First-principles data

- ScFeAl2 (P4/mmm), (110) surface, 4.1 Å film: rMS-RPBEl workfunction 3.58 eV
- 4H-ZnS (P63mc), Zr substituting for Zn (site 2 of 2), 1 in 16: TM (remark: doubtful: it includes the strain energy of another functional's geometry) energy of substitution 1.19 eV